Sn₄CaTe₅ (Immm, #71) / r2SCAN+rVV10 / vibrational free energy at 50 K: 14 meV/atom / vibrational free energy at 100 K: 5 meV/atom / vibrational free energy at 200 K: -28 meV/atom / vibrational free energy at 298 K: -73 meV/atom / vibrational free energy at 600 K: -256 meV/atom / vibrational free energy at 1000 K: -560 meV/atom
ordered W₀.₇₅Mo₀.₂₅SeS (P-6m2, #187) / HSE06+SOC / n_i at 600 K: 4.9e+15 per cm³ / n_i at 900 K: 1.9e+17 per cm³